First-principles data

## PbSbO$_{2}$Cl (space group Cmcm), Cu$_\text{Pb}$ defect, 1 in 6
GGA-PBE results
calculated max. energy gap near E$_{F}$: 1.203 eV
calculated occupied-unoccupied gap: 0.872 eV